MoSi (molybdenum silicide) [Pm-3m, No. 221] by rev-vdW-DF2 -> V/N 14.1 A^3/atom
intermetallic V2Ag3Au5 [Amm2, No. 38] by BEEF-vdW -> V/N 17.9 A^3/atom
ordered In0.6Al0.4P [I-4m2, No. 119], -2% equibiaxial strain in (001) by GGA-PBEsol -> V/N 22.8 A^3/atom
intermetallic Mg2NiCu3 [R-3m, No. 166] by HSE -> V/N 14.2 A^3/atom